First-principles data

compound; space group; case; method; result
Ba3S4I2; C2/c; I vacancy; r2SCAN+rVV10 with HSE06 band edges; "(1+/1−) CTL above the VBM 1.15 eV; (1+/1−) CTL below the CBM 2.10 eV"
ZnCd5O6; C2/m, monoclinic; (11-1) facet, O-terminated, with 2 Cd beneath; r2SCAN meta-GGA; surface formation energy 1.16 J/m^2